First-principles data

According to r²SCAN, ordered CdSe0.2Te0.8 (I-4, tetragonal) has a m_h* (harmonic average over directions) of 0.217 m_0.
At the MS2 level, cubic perovskite strontium stannate (at a pressure of 5 GPa) (remark: doubtful) shows a m_h* (harmonic average over directions) of 1.013 m_0.
At the rVV10 level, SnPbBr4 (P2/m, monoclinic) ([010], [001] shear strain component = +3.6%) shows a m_h* (harmonic average over directions) of 0.878 m_0.
At the PBEsol level, ordered Mg0.5Zn0.25Cd0.25O (P-4m2, tetragonal) (uniaxial strain ε = +2% along [110]) (remark: doubtful) shows a m_h* (harmonic average over directions) of 0.687 m_0.
According to GFN1-xTB (tight binding), ordered WS1.25Se0.75 (P3m1, trigonal) ((0001) in-plane biaxial strain of -3%, no out-of-plane cell relaxation) has a m_h* (harmonic average over directions) of 0.845 m_0, an E_strain of 24.24 meV per atom and a mean in-plane normal stress in the tension-positive convention of -7.813 GPa.
At the PBE level, norsethite BaMgC2O6 (R-3c, rhombohedral) (at a pressure of 12 GPa) shows a m_h* (harmonic average over directions) of 1.963 m_0.
At the rev-vdW-DF2 level, OsO4 (C2/c) (remark: doubtful) shows a m_h* (harmonic average over directions) of 4.373 m_0.
At the LDA level, tantalum pentoxide (Ta2O5) (Cmmm, orthorhombic) (ε_biax = -1.6% in the (001) plane) shows a m_h* (harmonic average over directions) of 2.060 m_0, an E_strain of 14.99 meV per atom and a mean in-plane normal stress in the tension-positive convention of -11.04 GPa.
At the r²SCAN level, In4BP5 (Cm, monoclinic) (ε_biax = -2% in the (001) plane) shows a m_h* (harmonic average over directions) of 0.176 m_0, an E_strain of 7.768 meV per atom and a mean in-plane normal stress in the tension-positive convention of -2.754 GPa.
At the revPBE+D3 level, zinc hexafluorostannate (ZnSnF6) (Pm, monoclinic) (remark: doubtful) shows a m_h* (harmonic average over directions) of 8.890 m_0.
According to TPSS, SrMg2N2 (P4mm) (-0.5% uniaxial strain along [100]) (remark: doubtful) has a m_h* (harmonic average over directions) of 1.191 m_0.
According to PBE, PbZrO2Se (P4/mmm, tetragonal) (at a pressure of 10 GPa) (remark: doubtful: the cell may not be fully relaxed) has a m_h* (harmonic average over directions) of 0.161 m_0.
According to r²SCAN+D3(BJ), cesium lead iodide (CsPbI3) (Pm-3m, cubic) has a m_h* (harmonic average over directions) of 0.137 m_0, a G_H of 8.34 GPa, an aggregate Young's modulus Y (VRH) of 21.62 GPa, an elastic stiffness constant C11 of 43.04 GPa and an elastic stiffness constant C12 of 4.97 GPa.
At the LDA level, 2H delafossite copper gallium oxide (ε_biax = +1% in the (11-20) plane) (remark: doubtful) shows a m_h* (harmonic average over directions) of 2.948 m_0.
According to PBEsol, ordered ZnS0.8Se0.2 (R3m, rhombohedral) has a m_h* (harmonic average over directions) of 0.389 m_0.
At the GFN1-xTB (tight binding) level, SnSi7Ge8 (P-4m2) (remark: doubtful: the gap is so narrow that the bands may be inverted) shows a m_h* (harmonic average over directions) of 0.180 m_0.
At the r²SCAN+D3(BJ)-ATM level, ScIn2AlN4 (Fmmm) (remark: doubtful) shows a m_h* (harmonic average over directions) of 0.679 m_0.
According to revPBE, ScGa2AlO6 (R3) (R3 order with 54% unlike pairs) (remark: doubtful) has a m_h* (harmonic average over directions) of 2.215 m_0.
At the r²SCAN level, Li2HfF6 (P-31m) (remark: doubtful) shows a m_h* (harmonic average over directions) of 2.171 m_0.
According to PBEsol, cubic calcium hafnate (remark: doubtful) has a m_h* (harmonic average over directions) of 1.261 m_0.
According to rVV10, YScAl2N4 (R-3m) has a m_h* (harmonic average over directions) of 0.465 m_0.
At the PBE level, Cd4HgZnS6 (Cm) shows a m_h* (harmonic average over directions) of 0.256 m_0.
According to GFN1-xTB (tight binding), C3Si2 (R3m, rhombohedral) (ε_biax = +0.5% in the (0001) plane) has a m_h* (harmonic average over directions) of 0.941 m_0.
At the PBEsol level, scandium tantalate (ScTaO4) (Pnc2, orthorhombic) shows a m_h* (harmonic average over directions) of 2.510 m_0, a G_H of 74.50 GPa and an aggregate Young's modulus Y (VRH) of 196.6 GPa.